ZnPtBi₂O₈ [P2/m, #10] | PBEsol | heat of formation -0.91 eV atom⁻¹